Simulation summary

CaIn2GeO6 [R3, rhombohedral] (R3 ordered phase, 60% dissimilar pairs) was studied in r²SCAN, where its E_rel (reference: R-3 ordering, 40% unlike pairs) equals 35.47 meV atom⁻¹.